Within r2SCAN, CaNiSb [Pnma] is found to have a bulk modulus of 77 GPa.